formula; symmetry; case; theory; remark; result
bare Ru(0001); -; "reaction [C4H9S]* + HfCp(OMe)3 → OMe* + [C4H9S]Hf(C5H5)(OMe)2 (HfCp(OMe)3 = (cyclopentadienyl)trimethoxohafnium) at a full inhibitor layer of butanethiol (bound by BuSH → C4H9S* + ½ H2; 5.7 per nm²), 1.57 nm² cell, gas at 10 Pa"; transition-state theory on optB88-vdW//r²SCAN+rVV10; "not checked against measurements; from a constrained structure, not a true saddle; with estimated vibrations"; log10 of the rate constant of the reaction from the adsorbed state in s⁻¹ (250 °C) -56.0
clean Si(001)-2×1 with rebonded SB steps; -; reaction GeH4(g) → GeH3* + H* (dissociative adsorption) at two neighbouring rebonded atoms at a step's foot (bare Si and bare Si), 4.73 nm² cell; RPBE//r²SCAN+rVV10; "not checked against measurements; other bonds change too; the steps were kept buckled, though a level form with spins is lower in some methods"; adsorption energy before reaction (negative if bound) -0.02 eV
amorphous HfO2 with 6.7 OH/nm²; -; reaction O-H* + Hf(NMe2)4 → O-Hf(NMe2)3* + HNMe2 (first ligand exchange), lateral cell area of 1.19 nm²; HSE06-D3(BJ)//r²SCAN+rVV10; "not checked against measurements; one patch of a glass that a learned potential made"; "adsorption energy before reaction (negative if bound) -2.18 eV; reaction energy (from the separated reactants to the separated products) -2.25 eV; reaction energy (from the separated reactants to the separated products, at the best site found) -2.51 eV; reaction energy (from the separated reactants to the adsorbed products, before desorption) -3.16 eV; desorption energy of the gaseous product 0.92 eV"
bare Mo(110); -; tris(tert-butoxy)(hydroxy)silane adsorbed, 1.12 nm² cell; optB88-vdW//r²SCAN+rVV10; "not checked against measurements; crowded by its periodic images; the adsorbed molecule has a nearly broken bond"; molecular adsorption energy (negative if bound) -1.70 eV
Ga2O3 in the amorphous phase; -; "O atom (bonded to 3 Ga; 2.56 Å from the defect) at interstitial H (charge -1; as H on metal; nearest metals Ga at 1.5 Å, Ga at 2.3 Å, Ga at 3.0 Å, Ga at 3.4 Å and Ga at 3.5 Å)"; DFT-r2SCAN; "not checked against measurements; a learned potential made the glass; usually not the lowest form at this charge; includes a lasting rearrangement of the glass; without the cell's charged background, about 0.2 eV higher per unit of positive charge; with the core hole its sign may differ"; "initial-state O 1s binding-energy shift (relative to its element's mean in the defect-free film) 0.38 eV; initial-state O 1s binding-energy shift (relative to the same atom without the defect) 0.10 eV"
a-InGaZnO4 (low density, 5.53 g/cc); -; "O atom (bonded to 2 In and 1 Ga; 3.75 Å from the defect) at an O vacancy (charge 0; the missing O was bonded to 2 In and 1 Ga; nearest metals In at 1.9 Å, In at 2.0 Å, Ga at 2.9 Å, Zn at 3.9 Å and Zn at 4.0 Å)"; DFT-r2SCAN; "such values missed their lab check; a learned potential made the glass"; "quadrupole coupling C_Q of ¹⁷O 5.21 MHz; field-gradient asymmetry η 0.31"
the aqueous cleavage of the Si-N bond of Si(NH2)(OH)2-NH2 (a cluster model of silicon nitride) by OH⁻; -; 3 further explicit waters, etchant at 1 mol/L, associative path; DLPNO-CCSD(T)/CBS//B3LYP-D4 plus ωB97M-V/SMD solvation; "this method missed its lab check; ωB97M-V's Si-N barriers are far below those from measured etch rates"; "Gibbs energy barrier at 25 °C (largest rise from the reactants or any minimum reached first) 51.6 kJ/mol; log10 of the Eyring rate per bond in s⁻¹ (25 °C, 1 mol/L of etchant) 3.8"
In2O3 in the amorphous phase; -; O atom (neighbours In at 2.09 Å (which has 5 O), In at 2.12 Å (5 O), In at 2.21 Å (6 O)), no defects, quench #3, broadening = 1 eV, energy calibrated to expt. ZnO peak; LAK with a full core hole on r²SCAN geometries; "not checked against measurements; a learned potential made the glass"; "peak cross-section of the O K-edge absorption (1st of 2 peaks) 0.92 Mb; peak cross-section of the O K-edge absorption (2nd of 2 peaks) 0.81 Mb"
H2O adsorbed on α-cristobalite SiO2(101) with 4.9 Cl per nm²; -; coverage 0.61 per nm², intact; RPA+rSE@PBEsol//r²SCAN+rVV10; not checked against measurements; adsorption energy (negative if bound) -0.26 eV
cubic Y2O3; -; oxygen monovacancy, charge -1, spin 1/2, about C1 symmetry, nucleus: Y with 6 O at 2.25 to 2.34 Å, 3.85 Å from the atom with the most spin; DFT-HSE06; "hardly checked against measurements for such a metal; the orbital term is left out, and may be large; the isotropic part lacks core polarization"; "isotropic ⁸⁹Y hyperfine coupling a -11.6 MHz; axial ⁸⁹Y hyperfine coupling b (A∥ = a + 2b) -0.80 MHz"
gas-phase reaction Ge(NEtMe)4 → GeH(NEtMe)3 + MeN=CHMe; -; -; transition-state theory on ωB97M-V//PBE0-D3(BJ); not checked against measurements; "log10 of the high-pressure rate constant in s⁻¹ (200 °C) -19.1; log10 of the high-pressure rate constant in s⁻¹ (300 °C) -13.4; log10 of the high-pressure rate constant in s⁻¹ (400 °C) -9.3"
a free-standing (100) film of 6 cation layers cut from antipolar orthorhombic (Pbca) Hf0.5Zr0.5O2; -; indexed on a 10.0 × 5.2 × 5.1 Å cell, Hf and Zr in alternate planes, with 2 H2O taken up on each face per 27 Å² cell; r²SCAN+rVV10; not checked against measurements; "mean bond length of O bound to 4 cations (at the surface) 2.17 Å; mean Bader charge of O bound to 4 cations (at the surface) -1.34 e; mean bond length of OH bound to 1 cation (at the surface) 2.00 Å; mean Bader charge of OH bound to 1 cation (at the surface) -0.66 e; mean bond length of OH bound to 2 cations (at the surface) 2.16 Å; mean Bader charge of OH bound to 2 cations (at the surface) -0.68 e"
fluorinated wurtzite ZnO(0001) (5.6 bridging F/nm²) after substitution of 0.9 O/nm² by 2 F each; -; reaction O(surface) + 2 HF(g) → 2 F(surface) + H2O(g), A = 1.08 nm² per surface cell; rev-vdW-DF2//r²SCAN+rVV10; "not checked against measurements; a rebuilt layer, which a real surface needn't reach; the polar slab has an unscreened field"; mean reaction energy (from zero up to this coverage) -1.59 eV
gas-phase reaction In(SiH3)3 → In(SiH3)2 + SiH3; -; -; PBE0-D3(BJ); -; "In-Si distance to the leaving ligand in the reactant 2.586 Å; total Wiberg-Mayer bond order to the leaving ligand 0.95; relaxed force constant of the bond that breaks 114 N/m; Bader charge on the leaving ligand in the reactant -0.15 e; electronic dissociation energy to unrelaxed fragments 257 kJ/mol"
bare Rh(111); -; "C atom (in C6H18N3Si; bonded to 3 H and N; C-N 1.45 Å) of reacted SiH(NMe2)3 (split into C6H18N3Si (on Rh) and H (on Rh)), coverage 1.01 per nm²"; r²SCAN on r²SCAN+rVV10 geometries; "other products may be lower; the hole is probably overscreened in this small cell"; "Bader charge of C (with the core hole, counting its charge) -0.75 e; adsorbate's gain of Bader electrons with the core hole (which overstates the charge transfer) 0.54"
adlayer of atomic Ru on Ru/Si-terminated CsCl-type RuSi(110); -; lateral cell area: 0.97 nm²; rev-vdW-DF2; "not checked against measurements; the program warned about an electronic state"; mean formation energy per adsorbate (16.5 per nm², against Ru(s)) 0.70 eV
gas-phase reaction RhHF2 → RhF + HF; -; -; transition-state theory on ωB97M-V//PBE0-D3(BJ); "not checked against measurements; unsure, as CCSD(T) disagrees"; "log10 of the high-pressure rate constant in s⁻¹ (200 °C) 5.0; log10 of the high-pressure rate constant in s⁻¹ (300 °C) 6.5; log10 of the high-pressure rate constant in s⁻¹ (400 °C) 7.5"
cubic BAs; F-43m, No. 216; sodium interstitial; DD-RSH-CAM; "a lower state may be missing; this method missed its lab check"; "highest stable charge 1 e; lowest stable charge 0.00 e"
second transition state in the aqueous cleavage of the Si-O bond of Si(OH)3-OPO(OH)2 (a cluster model of phosphosilicate glass) by F⁻; -; "3 further explicit waters, etchant at 1 mol/L, associative path; at this point: Si-O breaks"; ωB97M-V/SMD//B3LYP-D4; -; "Si-O Wiberg bond order (bond to the leaving group) 0.21; intrinsic atomic orbital charge on the central Si 1.95 e; intrinsic atomic orbital charge on the leaving O -1.02 e"
amorphous TiO2 with 4.1 OH/nm²; -; "bis(ethylcyclopentadienyl)ruthenium adsorbed on a full inhibitor layer of butanethiol (bound by BuSH + OH* → C4H9S* + H2O; 2.7 per nm²), less one molecule per cell,, 1.46 nm² slab cell, gas phase at 10 Pa"; transition-state theory on r²SCAN+rVV10; "not checked against measurements; one patch of a glass that a learned potential made; with estimated vibrations"; log10 of the equilibrium fractional coverage by the intact molecule, ignoring reactions (250 °C) -7.2
cyclo[CH(SiH2)CHCHCHCH](ads) → C5H5(ads) + SiH2(ads) over Co/Si-terminated CoSi (100); -; -; rev-vdW-DF2; this method missed its lab check; activation barrier from the adsorbed reactant 0.83 eV
decomposition of surface-bound W(C2H5)Cl4 to surface-bound W(C2H4)Cl4 and hydrogen adatom on W(110); -; -; RPBE//rev-vdW-DF2; -; activation barrier from the adsorbed reactant 1.20 eV
monoclinic ZrO2; -; nitrogen interstitial, charge +2, spin 1/2, about C1 symmetry, nucleus: N with 2 O at 1.35 to 1.36 Å and 3 Zr at 2.41 to 2.93 Å, part of the defect and with the most spin; DD-PBE0 on HSE06 geometries; -; "isotropic ¹⁴N hyperfine coupling a 41.1 MHz; axial ¹⁴N hyperfine coupling b (A∥ = a + 2b) 41.7 MHz; quadrupole coupling eQVzz/h of ¹⁴N 5.11 MHz; net spin on the atom (in its Voronoi cell) 0.660 electrons"
gas-phase dissociation CuH(vtms) → CuH + SiMe3(vinyl); -; vtms: vinyltrimethylsilane; B2GP-PLYP-D3(BJ)//ωB97X-D3(BJ); not checked against measurements; bond dissociation energy at 0 K 1.37 eV
SiCl2F2* → SiClF2* + Cl* step on the Si-terminated RhSi(011) slab (MnP prototype, axes b < a < c); -; -; rev-vdW-DF2; this method missed its lab check; "activation barrier from the adsorbed reactant 0.74 eV; energy of the transition state relative to the gas-phase reactant 0.36 eV"
decomposition of surface-bound CH3O to surface-bound CH3 and oxygen adatom on Co(0001); -; -; rev-vdW-DF2; not checked against measurements; reaction energy (each species adsorbed separately) -0.48 eV
gas-phase reaction Cu(nacnac)(NMe3) → Cu(nacnac) + NMe3; -; nacnac: N,N'-dimethyl-2,4-pentanediiminato; PBE0-D3(BJ); -; "Cu-N distance to the leaving ligand in the reactant 2.047 Å; total Wiberg-Mayer bond order to the leaving ligand 0.21; relaxed force constant of the bond that breaks 86 N/m; Bader charge on the leaving ligand in the reactant 0.08 e; electronic dissociation energy to unrelaxed fragments 106 kJ/mol"
reaction Si(SiH3)2(OH)-SiH3 + H2O (Si-Si cleavage, aqueous, Si cluster model); -; extra explicit H2O: 3, medium: pure water, mechanism: associative; LC-ωPBE-D3(BJ)/SMD//B3LYP-D4; this method missed its lab check; "Gibbs energy barrier at 25 °C (largest rise from the reactants or any minimum reached first) 119.3 kJ/mol; log10 of the Eyring rate per bond in s⁻¹ (25 °C, in pure water) -8.1"
clean NiSi(010) (Pnma setting, b the shortest axis); -; Cl atom (bonded to Al, and to Ni of the surface) of intact adsorbed AlCl3, 0.89 nm⁻² coverage; PBEsol ΔSCF on r²SCAN+rVV10 geometries; "its lab check passed, but had no case like this; the thin slab distorts; the surface is metastable, as it has a lower form"; core-level Cl 2p3/2 binding energy (from the Fermi level, calibrated to one measured line) 199.01 eV
β-Si3N4(0001) with 6.0 × 10¹⁴ cm⁻² OH and 6.0 × 10¹⁴ cm⁻² NH; -; reaction O-H* + SiMe3(NMe2) → O-SiMe3* + HNMe2 (SiMe3(NMe2) = (dimethylamino)trimethylsilane), slab cell with a surface area of 1.50 nm²; ωB97M-V//r²SCAN+rVV10 with a CCSD(T) cluster correction; "r2SCAN+rVV10 missed its lab check on barriers; a higher saddle may lie on the way; the saddle covers only part of the step; the slab has a lower form"; transition-state energy (relative to the separated reactants) -0.43 eV
a 2-atom Pt cluster on bare AlN(10-10); -; unreacted with the surface; DFT-PBEsol; the same calculation in r2SCAN+rVV10 missed its lab check; energy of the heaped or upright form less the flat-lying form 1.91 eV
dissociation of adsorbed Ir(acac)3 into adsorbed Ir(acac)2 and adsorbed acac on Ir(111); -; acac: acetylacetonate; harmonic transition-state theory on optB88-vdW//rev-vdW-DF2; "the same calculation in rev-vdW-DF2 missed its lab check on barriers; the barrier may be far too high, as the path may not begin at the reactant's lowest pose; DFT didn't follow the whole path"; "log10 of the forward rate constant in s⁻¹ (200 °C) 0.7; log10 of the forward rate constant in s⁻¹ (300 °C) 3.1; log10 of the forward rate constant in s⁻¹ (400 °C) 4.7; log10 of the backward rate constant in s⁻¹ (300 °C, per site at unit coverages) -5.9; log10 of the reaction probability per collision from the gas (300 °C) -0.3"